Simulation summary

With r²SCAN ΔSCF on HSE06 geometries, we obtain for a Si atom (bonded to 4 O at 1.61 to 1.63 Å; 4.9 Å from the defect's centre; 5.0 Å into the amorphous SiO2 from the interface) at a Si dangling bond (backed by three O) (charge 0; spin moment 1 μB; 4.3 Å into the amorphous SiO2 from the interface) in a stack of SiO2 on (110)-oriented Si (remark: atoms' shifts narrowly missed their lab check; one small model of the interface; the mean of any spin-split line; the frozen core made Si's shifts 12% too large in test molecules) a Si 2p core-level shift relative to the same atom in the defect-free structure of 0.00 eV.